Compound & Symmetry & Theory & Lowest optical phonon at the zone centre (negative if imaginary) [cm⁻¹] \\
\hline
rhombohedral InRu$_4$Nb$_3$ & R-3m, No. 166 & HSE12s & 108.8 \\
tetragonal ordered FeSn$_{0.8}$Si$_{0.2}$ & P4/mmm, No. 123 & GGA-PBEsol & 40.03 \\
half-Heusler PbPtZr & - & AM05 & 145.9 \\
monoclinic CdAuTlS$_2$ & P2/c, No. 13 & PET-MAD-S 1.6 (machine-learned potential) & 29.95 \\